DFT results

| Compound | Space group | Case | Functional | Remark | Result |
|---|---|---|---|---|---|
| Cl$_{2}$GaI$_{2}$Y | P$\bar{1}$ | - | optB86b-vdW | doubtful: it includes the strain energy of another functional's geometry | energy of mixing from YGaI4 and YGaCl4 in the C2/m structure 10.80 meV/atom |
| Co2PdCuO | P4/mmm | - | GGA-PBEsol | - | density 8.822 g/cm³; mean distance to the nearest neighbour 2.045 Å; mean distance from Pd to its 2 nearest neighbours 2.121 Å; mean distance from Co to its 2 nearest neighbours 1.836 Å |
| CTaTi$_{3}$ | C2/m | - | MS1 | - | density of states within about 0.4 eV of the Fermi level 0.899 states/eV per atom |
| HfTiSnS6 | Cm | - | r2SCAN+D3(BJ) | - | volume 21.7 Å³ per atom |
| Cu$_{7}$Zn$_{2}$ | - | slab model of the (10$\bar{1}$0) surface, about 12 Å thick | HISS | - | theoretical band gap 0.00 eV |
| MgSnTi$_{2}$ | P4/mmm | Au-for-Mg substitution (AuMg), 1 in 8 | r²SCAN | - | substitution energy -0.70 eV |
| BiIO$_{2}$Ra(100) | Cmcm | 6.2 Å film | GGA-PBEsol | - | ionization potential 6.26 eV |
| VMoSi | P-62m | (10-10) surface, 5.7 Å film | r2SCAN+SOC | - | density of states within about 0.2 eV of the Fermi level 0.820 states/eV per atom |
| GaIn$_{2}$SSe$_{2}$ | P3m1 | Br-for-Se substitution (BrSe) (site 2 of 4), 1 in 16 | LDA | doubtful: the moment doesn't fit the electron count, so bands are partly filled on this k-mesh | net spin moment of the cell 0.664 μB; largest spin moment on one atom 0.105 μB |
| Ni$_{2}$Ti$_{3}$(110) | P4/mmm | 8.4 Å film | AM05 | - | theoretical band gap 0.00 eV |
| ordered Sn$_{0.0625}$Ge$_{0.875}$Si$_{0.0625}$ | R3m | neutral missing Ge atom (VGe) (site 4 of 14), 48-atom cell | r²SCAN | - | theoretical gap between filled and empty levels 0.000 eV |
| Al$_{4}$AsIn$_{2}$Sb$_{5}$ | P1 | Mg-for-In substitution (MgIn) (next to 1 As and 3 Sb), 1 in 4 | HSE | doubtful: it includes the strain energy of another functional's geometry | substitution energy 0.21 eV |
| YInSe3 | R3m | sheet, 2 layers | r²SCAN | - | theoretical band gap 0.00 eV |
| Br$_{2}$Yb(010) | Pnnm | 16.9 Å film | HSE | doubtful: two programs disagree under PBEsol; 4f levels left out | theoretical band gap 5.61 eV |
| Bi$_{2}$LaPd | - | slab model of the (101) surface, about 8 Å thick (on the ordered crystal's own axes) | LDA | - | density of states within about 0.2 eV of the Fermi level 0.707 states/eV per atom |
| Ag5Cu4 | I4/mmm | - | EAM (force field) | - | shear modulus (Hill average) 28.99 GPa; Young's modulus (Hill average) 80.18 GPa; elastic constant C11 146.8 GPa; elastic constant C12 81.63 GPa; elastic constant C13 111.2 GPa; elastic constant C33 130.0 GPa |
| AsCdGeP(010) | Cc | 4.1 Å film | LDA | doubtful: it includes the strain energy of another functional's geometry | surface energy 0.62 J/m² |
| Pd8Al7Ir | P1 | middle pair | r2SCAN+SOC | doubtful: it includes the strain energy of another functional's geometry | interaction energy of the pair (negative for attraction) -0.357 eV |
| RbLiSnBr5Cl | P1 | - | AM05 | - | energy of formation -1.27 eV per atom |
| AcBrFI | - | S-for-F substitution (SF) in a sheet, 1 in 9 | HSE | - | theoretical widest gap near the Fermi level 2.806 eV; theoretical gap between filled and empty levels 1.573 eV; net spin moment of the cell 1 μB; largest spin moment on one atom 0.420 μB |
| Mg2InCr3S8 | R-3m | V substituting for Cr, 1 in 6 | r²SCAN | not the ground state | net spin moment of the cell 17 μB; largest spin moment on one atom 2.929 μB |
| CdPb$_{2}$SSe$_{2}$ | I4mm | neutral antisite S on the Cd sublattice (SCd), 30-atom cell | r²SCAN | - | mean outward shift of the defect site's first shell of neighbours 0.217 Å; largest shift of a host atom 0.340 Å |
| CaIrMnO$_{4}$ | P2/m | - | r²SCAN | - | net moment 0.57 μB per atom |
| In$_{3}$PSb$_{2}$ | Cm | - | MACE-MPA-0 (machine-learned potential) | - | energy of formation -0.13 eV per atom |
| In$_{5}$Sb$_{3}$SnTe | P1 | Ge-for-In substitution (GeIn) (site 5 of 5), 1 in 15 | r2SCAN+D3(BJ) | - | substitution energy 1.43 eV |
| 1T-SiTe$_{2}$ | - | Mn-for-Si substitution (MnSi), 1 in 9 | rVV10 | - | substitution energy -0.97 eV |
| SrIr2In2 | P4/nmm | (100) surface, 4.5 Å film | HSEsol | doubtful: it includes the strain energy of another functional's geometry | surface energy 0.83 J/m² |
| Hf4TiSSe9 | Cm | - | vdW-DF3-opt1 | - | volume 23.7 Å³ per atom |
| Pb$_{4}$SeSnTe$_{4}$(110) | I4mm | 12.7 Å film | GGA-PBEsol | - | ionization potential 4.32 eV |
| HfZr3Nb2V2N8 | P1 | - | GGA-PBEsol | - | density of states within about 0.4 eV of the Fermi level 0.326 states/eV per atom; energy of mixing from Hf2NbVN4 and Zr2NbVN4 in the Cm structure 0.983 meV/atom |
| α-O$_{4}$Sr$_{2}$V(100) | I4/mmm | 3.8 Å film | r²SCAN | - | surface energy 1.01 J/m² |
| AlCV$_{2}$ | R3m | - | LDA | - | density of states within about 0.2 eV of the Fermi level 0.541 states/eV per atom; mean Fermi velocity 3.166 10⁵ m/s |